Calculated properties

According to r2SCAN+U shifted to the HSE06 gap, Mn3(AsO4)2 in P21/c has a direct absorption edge (α = 1 μm⁻¹) of 4.12 eV, a calculated offset of the absorption onset above the band gap of 0.92 eV, a direct absorption edge (α = 10 μm⁻¹) of 5.51 eV, an α_dir(589 nm) of 0.00 per μm and a η_max of an ideal 0.5 μm thick solar cell (direct transitions only) of 0.2 %.
At the r2SCAN+U+rVV10 shifted to the HSE06 gap level, CrXeF6 in P21/c shows a direct absorption edge (α = 1 μm⁻¹) of 4.22 eV, a calculated offset of the absorption onset above the band gap of 0.77 eV, a direct absorption edge (α = 10 μm⁻¹) of 5.33 eV, an α_dir(589 nm) of 0.00 per μm and a η_max of an ideal 0.5 μm thick solar cell (direct transitions only) of 0.2 %.